1. Pt1 S1 Si1 (Pca2<sub>1</sub>): r²SCAN calculated density 8.65 g/cc, E<sub>hull</sub> (compound itself excluded from the hull) -66 meV/atom, cohesive energy per atom 5.26 eV atom⁻¹
2. Al2 O8 P1 V1 (Amm2): r²SCAN+U calculated density 3.57 g/cc, E<sub>hull</sub> (compound itself excluded from the hull) 62 meV/atom
3. La2 Mn2 O2 S3 (I-4m2): r²SCAN calculated density 4.73 g/cc, E<sub>hull</sub> (compound itself excluded from the hull) 20 meV/atom, cohesive energy per atom 5.61 eV atom⁻¹
4. Bi2 Cd2 Se5 (P-3m1): r²SCAN+rVV10 calculated density 6.64 g/cc, E<sub>hull</sub> (compound itself excluded from the hull) 70 meV/atom, cohesive energy per atom 2.86 eV atom⁻¹
5. Cu3 Li2 Mn5 Te10 (P2): r²SCAN+rVV10 calculated density 5.16 g/cc, E<sub>hull</sub> (compound itself excluded from the hull) 116 meV/atom, cohesive energy per atom 3.28 eV atom⁻¹, N(E<sub>F</sub>) 0.38 per eV per atom
6. LaCu4Al4 (Cmcm), no spin: r²SCAN calculated density 5.50 g/cc, cohesive energy per atom 4.06 eV atom⁻¹, N(E<sub>F</sub>) 0.31 per eV per atom
7. Ba2 Mn3 O2 Sb2 (I4/mmm): r²SCAN calculated density 6.02 g/cc, E<sub>hull</sub> (compound itself excluded from the hull) 6 meV/atom, cohesive energy per atom 4.22 eV atom⁻¹, N(E<sub>F</sub>) 0.16 per eV per atom
8. Cu1 Li2 O2 (Immm): r²SCAN+rVV10 calculated density 3.78 g/cc, E<sub>hull</sub> (compound itself excluded from the hull) -30 meV/atom, cohesive energy per atom 4.18 eV atom⁻¹ [observed: density 3.68 g/cm³ (single crystal, X-ray diffraction)]
9. As2 Ca1 Li2 (I4/mmm): HSEsol calculated density 3.64 g/cc, E<sub>hull</sub> (compound itself excluded from the hull) 30 meV/atom
10. Fe1 Ge1 Ir2 Mn5 (Pmn2<sub>1</sub>): r²SCAN calculated density 10.68 g/cc, E<sub>hull</sub> (compound itself excluded from the hull) 88 meV/atom, cohesive energy per atom 4.57 eV atom⁻¹, N(E<sub>F</sub>) 0.54 per eV per atom
11. Ag5 Be1 F4 (P4/n): r²SCAN calculated density 6.94 g/cc, E<sub>hull</sub> (compound itself excluded from the hull) 98 meV/atom, cohesive energy per atom 3.63 eV atom⁻¹, N(E<sub>F</sub>) 0.08 per eV per atom
12. Ca1 Li1 Sb1 (F-43m): r²SCAN calculated density 3.13 g/cc, E<sub>hull</sub> (compound itself excluded from the hull) 114 meV/atom, cohesive energy per atom 3.07 eV atom⁻¹
13. Cs1 Pa1 Se3 (R-3m): r²SCAN+rVV10 calculated density 5.59 g/cc, E<sub>hull</sub> (compound itself excluded from the hull) 31 meV/atom, cohesive energy per atom 4.76 eV atom⁻¹
14. S4 Sb2 Sr3 Te2 (R-3m): r²SCAN+rVV10 calculated density 4.69 g/cc, E<sub>hull</sub> (compound itself excluded from the hull) 35 meV/atom, cohesive energy per atom 4.03 eV atom⁻¹
15. Br2 K3 Te1 (P-62m): GGA-PBE calculated density 2.75 g/cc, E<sub>hull</sub> (compound itself excluded from the hull) 54 meV/atom, cohesive energy per atom 2.71 eV atom⁻¹
16. K3 Ta1 Te4 (Cmc2<sub>1</sub>): GGA-PBE calculated density 4.09 g/cc, cohesive energy per atom 3.34 eV atom⁻¹
17. Cl1 Cs2 K1 (I-42d): GGA-PBE calculated density 1.65 g/cc, cohesive energy per atom 1.83 eV atom⁻¹, N(E<sub>F</sub>) 0.49 per eV per atom
18. Cu1 Ni1 Pt1 S3 (P-4m2): r²SCAN calculated density 6.66 g/cc, E<sub>hull</sub> (compound itself excluded from the hull) 37 meV/atom, cohesive energy per atom 4.26 eV atom⁻¹, N(E<sub>F</sub>) 0.30 per eV per atom
19. S4 Si1 Sr2 (Ama2): r²SCAN calculated density 3.10 g/cc, E<sub>hull</sub> (compound itself excluded from the hull) 21 meV/atom, cohesive energy per atom 4.67 eV atom⁻¹ [observed: S4 Si1 Sr2 (monoclinic, P21/m): density 3.18 g/cm³ (direct density measurement)]
20. Ba2 La1 O6 Os1 (R-3): r²SCAN calculated density 7.35 g/cc, E<sub>hull</sub> (compound itself excluded from the hull) -42 meV/atom, cohesive energy per atom 5.99 eV atom⁻¹
21. F6 Ir1 Na1 Rb2 (Fm-3m): r²SCAN calculated density 5.40 g/cc, E<sub>hull</sub> (compound itself excluded from the hull) -28 meV/atom, cohesive energy per atom 4.05 eV atom⁻¹
22. Au2 Nb1 (P6/mmm): GGA-PBE calculated density 15.36 g/cc, E<sub>hull</sub> (compound itself excluded from the hull) -59 meV/atom, cohesive energy per atom 4.51 eV atom⁻¹, N(E<sub>F</sub>) 0.30 per eV per atom
23. cubic ZrO<sub>2</sub> (Fm-3m): GGA-PBE calculated density 6.11 g/cc, E<sub>hull</sub> (compound itself excluded from the hull) 71 meV/atom, cohesive energy per atom 7.50 eV atom⁻¹ [observed: density 5.89 g/cm³ (cubic, single crystal); ZrO2 (phase not stated): cohesive energy 7.7 eV per atom (heat of atomization, solid oxide)]
24. Co1 Mn3 O4 (I-42m): r²SCAN+U calculated density 4.64 g/cc, E<sub>hull</sub> (compound itself excluded from the hull) 26 meV/atom